Computed values

Crystal & Case & Theory & Remark & Assigned motion's contribution to the vibrational band [%] \\
\hline
Si(100)-(2×1) with 0.5 ML NH$_2$ and 0.5 ML H (one of each on every dimer, NH$_2$ all on one side of the row) & band of the wag of NH2 bonded to Si (mixed with the Si-N stretch of NH2 bonded to Si; 4 modes per cell) at the reacting site before the step N-H* + MoO2Cl2 → N-MoO2Cl* + HCl, 1.2 nm² cell & r2SCAN+rVV10 & - & 66 \\
a-SiO$_2$ terminated by OH at an areal density of 4.1 nm⁻² & band of the rock of CH3 bonded to N (mixed with the bend of OH bonded to Si; the 2nd highest in wavenumber of 4 such; one mode per cell) at the reacting site after the step O-H* + O-Hf(C5H5)(NMe2)2* → (O)2Hf(C5H5)(NMe2)* + HNMe2 (earlier: HfCp(NMe2)3 binds at O-H and loses NMe2 as HNMe2), 1.5 nm² cell & r2SCAN+rVV10 & one small patch, and a learned potential made the glass; the product may have lower forms & 68 \\
hydroxylated m-HfO$_2$($\bar{1}$11) with 2.3 terminal and 2.3 bridging OH groups per nm² & band of the Hf-O stretch of O bonded to two Hf (mixed with the skeletal bend at Hf bonded to two Cl and two O; one mode per cell) at the reacting site after the step O-H* + O-HfCl3* → (O)2HfCl2* + HCl (earlier: HfCl4 binds at O-H and loses Cl as HCl), 1.3 nm² cell & r2SCAN+rVV10 & the product may have lower forms; less sure, as it couples to atoms that were held & 41 \\